compound	symmetry	system	theory	remark	result
CsYIn2I4Br2	P1, triclinic	+1% uniaxial strain parallel to [001]	r²SCAN	-	cell volume per atom 46.8 Å^3/atom
Ta4WNb	P4/mmm, tetragonal	-	PET-MAD-S 1.6 (machine-learned potential)	-	lowest zone-center optical phonon frequency (negative if imaginary) 60.53 cm^-1
TaTiZnGa	I-4m2	-	PET-MAD-S 1.6 (machine-learned potential)	without LO-TO splitting	top zone-centre optical mode 264 cm^-1
ordered Hf0.5Ti0.5SeTe	P2/m, monoclinic	+1% uniaxial strain parallel to [010]	HSE06+D3(BJ)	-	DOS near EF (about ±0.2 eV) 0.149 states/eV per atom; strain-induced change in total energy 0.834 meV per atom; longitudinal stress in uniaxial tension (+) or compression (−) 1.075 GPa
Ba2SeH2	I4/mmm	-0.5% biaxial strain in the (100) plane	PBEsol	-	lowest zone-center optical phonon frequency (negative if imaginary) 73.90 cm^-1
Li2HgCl3I	P1, triclinic	-	HSE06+BSE	-	binding energy of the first direct exciton 1.242 eV; energy of the first bright exciton 2.288 eV
Nb4TaCN4	P-6m2, hexagonal	-	PBEsol	-	C33 816.5 GPa; C44 198.5 GPa; polycrystalline Poisson's ratio ν (Hill average) 0.240; longitudinal wave velocity of the polycrystalline aggregate 7.967 km s⁻¹; speed of sound (shear waves, polycrystal) 4.658 km s⁻¹; Debye temperature from elastic constants 696.6 K
InAl2P2As	I-4m2, tetragonal	(110) biaxial strain, ε = -4.5%	r²SCAN	-	cell length a 4.013 angstrom; length of lattice vector c 16.30 angstrom; D_calc 3.883 g/cc; average nearest-neighbor distance 2.389 angstrom; shortest As nearest-neighbour distance 2.419 angstrom; distance from As to its farthest first-shell neighbor 2.419 angstrom
Rb4Sr4AsPBi2	I4mm	on the lattice of Cs4Sr4AsPBi2	HSEsol	without LO-TO splitting	top zone-centre optical mode 187 cm^-1
CdInPS	R3m, rhombohedral	-1.2% uniaxial strain parallel to [0001]	r²SCAN	-	calculated min. direct gap 1.203 eV
ordered Mg0.5Hg0.5S	R-3m, rhombohedral	-	GLLB-SC	-	electron effective mass m* 0.31 m_e
Ir2PdGe3	P4/mmm	-	r²SCAN	-	cell volume per atom 14.9 Å^3/atom
ordered GaP0.2As0.8	I-4m2, tetragonal	-	rev-vdW-DF2	doubtful: the gap is so narrow that the bands may be inverted	hole effective mass (harmonic mean over directions) 0.045 m_e
La2YTi	Pmmm, orthorhombic	-	r²SCAN	-	D_calc 5.681 g/cc; average nearest-neighbor distance 3.360 angstrom; cell length a 3.571 angstrom; cell length b 3.580 angstrom; length of lattice vector c 9.479 angstrom; mean Ti-site bond distance (CN = 12) 3.385 angstrom
Lu4S	R-3m, rhombohedral	with the lattice vectors of Sc4S	r²SCAN	-	DOS near EF (about ±0.2 eV) 0.927 states/eV per atom
Sr2CaAu	Amm2, orthorhombic	-	PBEsol	-	cell volume per atom 38.2 Å^3/atom
CsLi2F3	I4/mmm, tetragonal	-	DD-r²SCANH+SOC	-	calculated min. direct gap 12.54 eV
CuTlTe2	I-42d	-1.5% biaxial strain in the (001) plane	rev-vdW-DF2	-	DOS near EF (about ±0.2 eV) 0.123 states/eV per atom
VRh3	Pm-3m, cubic	-1.5% uniaxial strain parallel to [111]	PBEsol	without LO-TO splitting	top zone-centre optical mode 247 cm^-1
Rb4HCl2Br	P2/m	-0.5% uniaxial strain along [100]	r²SCAN	-	strain-induced change in total energy 0.042 meV per atom; longitudinal stress in uniaxial tension (+) or compression (−) -0.075 GPa
Ba2GaO3Br	P4/nmm, tetragonal	with the lattice vectors of Ba2InO3Br	HSE06	-	calculated min. direct gap 2.946 eV
YMoN3	Cmcm, orthorhombic	-	SevenNet-l3i5 (machine-learned potential)	without LO-TO splitting	top zone-centre optical mode 840 cm^-1
HgGeSe	P3m1	-	PBEsol	-	ΔEf -0.10 eV per atom
LaAgO3	R-3c, rhombohedral	-	HSE06	-	calculated band gap 0.00 eV